{"formula": "elementary step Co(CO)(NO)* → Co(NO)* + CO* on CoSi(100) with mixed Co/Si termination", "xc": "rev-vdW-DF2", "remark": "this method missed its lab check", "reaction barrier measured from the adsorbed reactant [eV]": 0.39}
{"formula": "dissociative electron attachment to gas-phase GaF3(CO) producing GaF3⁻ and CO", "xc": "r2SCAN-D4//ωB97X-D3(BJ)", "remark": "not checked against measurements", "thermodynamic threshold energy at 0 K [eV]": -1.39}
{"formula": "wurtzite-type Al0.67Sc0.33N with lanthanum substituted on 16.7% of the cation sites", "case": "stress-free, one quasi-random Al24Sc16La8N48 cell, single domain", "xc": "r2SCAN+rVV10", "remark": "not checked against measurements", "piezoelectric stress coefficient e33 [C/m2]": 2.10, "piezoelectric stress coefficient e31 [C/m2]": -0.72, "piezoelectric stress coefficient e15 [C/m2]": -0.51, "e31,f piezoelectric coefficient of a substrate-clamped film [C/m2]": -1.94}
{"formula": "zinc-blende InP", "sg": "F-43m", "case": "Sn on P's site, charge -1, no free-carrier scattering, 1e20 defects/cm³", "xc": "r2SCAN + T-matrix and Boltzmann transport", "remark": "this method missed its lab check on dopants that give free carriers", "mean phonon-defect scattering rate τ⁻¹ at 0.5 THz from the mass perturbation V_M alone [ns⁻¹]": 0.031, "mean phonon-defect scattering rate τ⁻¹ at 1 THz from the mass perturbation V_M alone [ns⁻¹]": 0.82, "mean phonon-defect scattering rate τ⁻¹ at 1.5 THz from the mass perturbation V_M alone [ns⁻¹]": 13, "mean phonon-defect scattering rate τ⁻¹ at 2 THz from the mass perturbation V_M alone [ns⁻¹]": 16, "mean phonon-defect scattering rate τ⁻¹ at 3 THz from the mass perturbation V_M alone [ns⁻¹]": 7.1}
{"formula": "a-InGaZnO4 (cooling rate 270 K/ps)", "case": "In atom (bonded to 6 O at 2.15 to 2.35 Å), defect-free, quenched sample 5", "xc": "HSE06 on r2SCAN geometries", "remark": "such values missed their lab check, which had only other elements; a learned potential made the glass", "¹¹⁵In NMR quadrupolar coupling parameter C_Q [MHz]": -168}
{"formula": "amorphous ternary oxide containing gallium and zinc in a mole ratio of 1 to 5", "case": "Zn atom (bonded to 4 O; 3.95 Å from the defect) at an O vacancy (charge 0; the missing O was bonded to 4 Zn; nearest metals Zn at 1.5 Å, Zn at 1.7 Å, Zn at 2.0 Å, Zn at 2.1 Å and Zn at 2.8 Å)", "xc": "LAK on r2SCAN geometries", "remark": "such values missed their lab check; a learned potential made the glass", "⁶⁷Zn quadrupolar coupling constant C_Q [MHz]": -15.0}
{"formula": "amorphous In-Ga-Zn oxide (In:Ga:Zn = 3:1:2)", "case": "O atom (bonded to 2 In and 1 Ga; 2.78 Å from the defect) at interstitial H (charge -1; as H on metal; nearest metals Zn at 1.8 Å, In at 1.9 Å, In at 2.8 Å, Zn at 3.1 Å and Ga at 3.3 Å)", "xc": "r²SCAN", "remark": "not checked against measurements; a learned potential made the glass; usually not the lowest form at this charge; without the cell's charged background, about 0.2 eV higher per unit of positive charge; with the core hole its sign may differ", "O 1s binding energy shift without final-state effects, relative to the O average in the defect-free film [eV]": -0.54, "O 1s binding energy shift in the initial-state approximation, relative to the same atom without the defect [eV]": -0.30}
{"formula": "Ru(0001), with a quarter layer of O in hcp hollows (2×2)", "case": "C atom (in C5H5; bonded to H and 2 C, and to Ru of the surface; C-C 1.42 to 1.46 Å, C-surface Ru 2.40 Å; one of 2 alike) of the adsorbed product of the step RuCp2 → Ru(C5H5)* + C5H5*, coverage 0.99 per nm²", "xc": "PBEsol ΔSCF on r2SCAN+rVV10 geometries", "remark": "its lab check passed, but had no case like this; the product may have lower forms", "E_B(C 1s) (E_F = 0, calibrated to one experimental line) [eV]": 284.42}
{"formula": "Pd interstitial within a freestanding 2H-MoS2 monolayer", "xc": "HSE06", "remark": "the same atoms are lower as another defect; a hybrid suits the metal reservoir poorly; not checked against measurements", "ΔH_f(q = 0) vs fcc Pd [eV]": 6.82}
{"formula": "cubic Sc2O3", "sg": "Ia-3", "case": "N on O's site next to a vacancy of Sc, charge +2, C1 symmetry", "xc": "HSE06 at r2SCAN's lattice", "average N–O bond length over 2 bonds to the defect N [angstrom]": 1.247}
{"formula": "methylated amorphous SiO2 (a model of SiOCH), with 2.8 Si-CH3 and 1.4 OH per nm²", "case": "reaction C5HF6O2* + H2 → Hhfac + H* at a full inhibitor layer of hexafluoroacetylacetone (enol) (bound by Hhfac + OH* → C5HO2F6* + H2O; 0.7 per nm²), 1.45 nm² cell, gas at 10 Pa", "xc": "transition-state theory on optB88-vdW//r2SCAN+rVV10", "remark": "r2SCAN+rVV10 missed its lab check on layers' densities and losses; one patch of a glass that a learned potential made; the slab may have a lower form", "Arrhenius activation energy E_a with the adsorbed state as initial state, T = 250 °C [eV]": 1.75, "log10 of the first-order rate constant for reaction of the adsorbed species, in s⁻¹, at 250 °C": -8.1, "log k_b (base 10, backward reaction, s⁻¹) at 250 °C": -0.7, "k_B T² d ln k_des/dT for the gaseous product at 250 °C [eV]": 0.69, "log10 of the desorption rate constant of the gaseous product in s⁻¹ at 250 °C": 11.1, "log10 of the reactive sticking coefficient at 250 °C": -20.5}
{"formula": "originally adsorbate-free NiSi(010) (space group setting Pnma, shortest cell edge b) after an uptake of 0.9 I atoms/nm²", "case": "reaction I(g) → I(surface), 1.13 nm² cell", "xc": "rev-vdW-DF2//r2SCAN+rVV10", "remark": "not checked against measurements; the starting surface has a lower form", "average ΔE of reaction over the coverage range from zero to the present coverage [eV]": -2.73}
{"formula": "(001)-oriented monoclinic HfO2 on amorphous SiO2", "case": "Si atom (bonded to 2 O at 1.62 to 1.76 Å with an angle of 102°; 3.4 Å from the defect's centre; 2.4 Å into the amorphous SiO2 from the interface) at interstitial Hf (charge 0; 1.1 Å into the amorphous SiO2 from the interface) in a stack", "xc": "r2SCAN ΔSCF on HSE06 geometries", "remark": "atoms' shifts narrowly missed their lab check; one small model of the interface; includes a wider rearrangement of the stack; atoms move off their sites; a final state kept from drawing electrons into an empty level; the frozen core made Si's shifts 12% too large in test molecules", "Si 2p binding energy shift relative to the average inside the defect-free amorphous SiO2 [eV]": -1.55}
{"formula": "gas-phase reaction AsH2(NEtMe) → AsH2(NHMe) + C2H4", "xc": "PBE0-D3(BJ)", "imaginary frequency of the transition state (absolute value) [cm⁻¹]": 1116, "breaking C-H bond length in the transition state [angstrom]": 1.720, "breaking N-C bond length in the transition state [angstrom]": 1.556, "N-H distance of the forming bond at the TS [angstrom]": 1.145}
{"formula": "diamond-cubic Ge", "sg": "Fd-3m", "case": "Os on Ge's site, net spin 0 μB at charge 0 and 1 μB at charge -1", "xc": "HISS", "remark": "from an extrapolated curve; such barriers missed their lab check, and real ones can be far lower", "classical electron capture barrier at charge 0 from the configuration coordinate diagram [eV]": 0.00, "classical hole capture barrier at charge -1 from the configuration coordinate diagram [eV]": 2.37}
{"formula": "near-interface Ge dangling bond with two Si and one Ge back-bonds at SiO2 on strain-relaxed Si0.25Ge0.75(001)", "case": "0.9 Å into the Si0.25Ge0.75 from interface 1, total charge 0, reaction: Ge-H → bare Ge + H in a nearby bond", "xc": "HSE06 + transition-state theory with a kT/h prefactor", "remark": "one path at one site in one model; this method missed its lab check", "log10 of the forward rate constant (s⁻¹) from the ZPE-corrected barrier at 125 °C": -14.5, "log10 of the forward rate constant (s⁻¹) from the ZPE-corrected barrier at 400 °C": -3.1}
{"formula": "amorphous In-Ga-Zn oxide (In:Ga:Zn = 1:3:6)", "case": "In atom (neighbours O at 2.09, 2.12, 2.16, 2.24 and 2.27 Å; nearest metal Ga at 2.87 Å; 3.78 Å from the defect) at an O vacancy (charge +1; the missing O was bonded to 2 Ga and 1 Zn; nearest metals Ga at 1.7 Å, Ga at 1.7 Å, Zn at 2.0 Å, Zn at 3.1 Å and Zn at 3.5 Å)", "xc": "r²SCAN", "remark": "a learned potential made the glass; this form is never the stable one in HSE06", "s-channel spin population in the atom's projector augmented-wave sphere [electrons]": 0.004, "p spin population ρ_p inside the atom's PAW sphere [electrons]": 0.002, "on-site d spin population (PAW sphere) [electrons]": 0.000}
{"formula": "cubic Ag2CdMg", "sg": "Fm-3m", "xc": "TASK", "remark": "not checked against measurements", "product of bulk resistivity and electron mean free path, ρ₀λ, for constant mean free path [×10⁻¹⁶ Ω m²]": 9.50}
{"formula": "amorphous In-Ga-Zn oxide (In:Ga:Zn = 10:1:1)", "case": "O atom (bonded to 3 In; to 3 In and 1 Zn without the defect; 3.31 Å from the defect) at interstitial H (charge -1; as H on metal; nearest metals In at 1.8 Å, In at 2.0 Å, Ga at 3.2 Å, In at 3.3 Å and Zn at 3.5 Å)", "xc": "r²SCAN", "remark": "such values missed their lab check; a learned potential made the glass; usually not the lowest form at this charge", "electric quadrupole coupling constant C_Q of the O-17 nucleus [MHz]": 2.25, "η_Q": 0.65}
{"formula": "pre-reaction complex of the gas-phase reaction Si(OCH3)3(CH2CH2CH3) + HOSiH2OSiH2OH → Si(OCH3)2(CH2CH2CH3)(OSiH2OSiH2OH) + CH3OH", "case": "singlet; path: proton relay through the neighboring OH; second reactant: a molecular model of a pair of neighbouring silanols; surface modeled: silica", "xc": "ωB97M-V//ωB97X-D3(BJ)", "remark": "not checked against measurements", "enthalpy minus the summed enthalpies of the isolated reactants, all at 298 K [kJ/mol]": -57.2}
{"formula": "a 3-layer stack of WS2 in AbA CaC AcA stacking", "case": "sites lettered from the bottom, anions in capitals", "xc": "HSE06 on r2SCAN+rVV10 geometries", "remark": "not checked against measurements", "valence band maximum at the Γ point with respect to the top-surface vacuum level [eV]": -5.599, "VBM weight on layer 1 from the bottom [%]": 26, "VBM weight on layer 2 from the bottom [%]": 56, "VBM weight on layer 3 from the bottom [%]": 18, "vacuum-aligned CBM at K (top-side vacuum reference) [eV]": -3.807, "layer-projected weight of the conduction band minimum (CBM) on layer 1 from the bottom [%]": 0.00}
{"formula": "AsGa", "case": "vacant As site neighboring substitutional B on the Ga site, in its lowest form at each charge", "xc": "HSE06", "change in defect formation energy at -1.5% volumetric strain under hydrostatic deformation, charge state +3, Fermi level at the VBM [meV]": 49, "change in defect formation energy at +1.5% volumetric strain under hydrostatic deformation, charge state +3, Fermi level at the VBM [meV]": -56, "strain-induced change in formation energy of the defect in charge state +3 with the Fermi level at the valence band maximum, most favourable orientation, (001) biaxial strain of +2% [meV]": 291, "ΔE_form (-1% strain, uniaxial stress ∥ [110], q = +3, E_F at VBM, most stable orientation) [meV]": 169, "ΔE_form (+1% strain, uniaxial stress ∥ [110], q = +3, E_F at VBM, most stable orientation) [meV]": 53}
{"formula": "monoclinic HfO2(001) with 7.6 bridging OH nm⁻²", "case": "etch step *Hf + *OH + HI(g) → *Hf-I + H2O(g) (HI turning OH into H2O), 1.06 nm² cell", "xc": "r2SCAN+rVV10", "remark": "not checked against measurements", "E_ads before reaction (negative = bound) [eV]": -0.48, "energy of the separated products relative to the separated reactants [eV]": 0.29, "reaction energy from the separated reactants to the adsorbed products, before desorption [eV]": -0.98, "E_des of the gaseous product [eV]": 1.27}
{"formula": "gas-phase reaction AlCl3(PMe3) → AlCl3 + PMe3", "xc": "PBE0-D3(BJ)", "remark": "this method missed its lab check", "reaction enthalpy for bond cleavage at 298 K [kJ/mol]": 163.9, "entropy of reaction at 298 K and 1 bar [J/(mol K)]": 157}
{"formula": "gas-phase dissociative electron attachment e⁻ + Mo(NtBu)2Br → Mo(NtBu)2 + Br⁻", "xc": "B2GP-PLYP-D3(BJ)//ωB97X-D3(BJ)", "remark": "not checked against measurements; spin-contaminated; a ground state's spin is unsure", "thermodynamic threshold energy at 0 K [eV]": 1.03}
{"formula": "orthorhombic Si2Ti", "sg": "Fddd", "case": "interstitial F diffusion, with a the shortest axis and c the longest, in the fastest direction, along [100], under 1 bar of F2, as if the solution stayed dilute and no compound formed", "xc": "r2SCAN+rVV10 + harmonic transition-state theory on rescaled r2SCAN geometries and vibrations", "remark": "not checked against measurements; beyond the dilute limit, so only a formal value", "log10 permeability in atoms/(m·s) at 100 °C": 16.0}
{"formula": "4H polytype of SiC (P6₃mc) with antimony substituted for 6.25% of its silicon atoms (3.0×10²¹ dopants per cm³)", "case": "periodic array of neutral dopants, site beside 4 C (quasi-cubic), at the undoped r2SCAN lattice, site symmetry 3m, no spin-orbit coupling", "xc": "TASK on r2SCAN geometries", "remark": "not checked against measurements; another form is close in energy, and other methods may prefer it", "rms electron–defect scattering matrix element of the dopant multiplied by supercell volume Ω, for q = 1.18 Å⁻¹ at 0.00 eV from the conduction band edge [eV Å³]": 15}
{"formula": "hexagonal La2O3", "sg": "P-3m1", "case": "Mn on La's site, net spin 1 μB at charge +3 and 2 μB at charge +2", "xc": "HISS", "remark": "the spin is unsure; may be a broken-symmetry spin state", "generalised configuration coordinate offset ΔQ between the +3 and +2 charge states [amu^½ Å]": 3.60, "maximum displacement of any atom between the q = +3 and q = +2 geometries [angstrom]": 0.24}
{"formula": "gaseous HfCpCl3", "xc": "ωB97X-D3(BJ)", "dipole moment μ [D]": 4.32}
{"formula": "gas-phase electron-impact dissociative ionization InH(OH)2 + e⁻ → H⁺ + In(OH)2 + 2e⁻", "xc": "B2GP-PLYP-D3(BJ)//ωB97X-D3(BJ)", "remark": "not checked against measurements", "thermodynamic threshold energy at 0 K [eV]": 16.38}
{"formula": "the gas-phase ion-pair formation e⁻ + MoO2MeCl → Mo(O)MeCl⁺ + O⁻ + e⁻", "xc": "r2SCAN-D4//ωB97X-D3(BJ)", "remark": "not checked against measurements", "thermodynamic threshold energy at 0 K [eV]": 13.42}
{"formula": "cleavage of the Ga–O bond by aqueous F⁻ in the GaF2(H2O)-OGa(OH)2(H2O) cluster model of Ga2O3", "case": "3 further explicit waters, etchant at 1 mol/L, a path on which the metal first binds the new group", "xc": "PBE0-D3(BJ)/SMD//B3LYP-D4", "remark": "this method missed its lab check; includes the metal's uptake of water; the metal may hold too few waters; forms with a further bridge, which can be much lower, were left out", "ΔG of the reactant complex vs. separated reactants (25 °C) [kJ/mol]": -13.7, "Gibbs free energy of the first transition state (Ga-F bond formation) relative to the separated reactants at 25 °C [kJ/mol]": 8.3, "free energy at 25 °C of the intermediate with the bond unbroken and a new non-aqua ligand on the metal centre, relative to the isolated reactants [kJ/mol]": -24.5, "G_rel(TS2) at 25 °C (Ga–O bond rupture, isolated reactants = 0) [kJ/mol]": 2.2, "Gibbs energy ΔG of the post-reactive complex relative to the reactants at infinite separation (25 °C) [kJ/mol]": -17.4}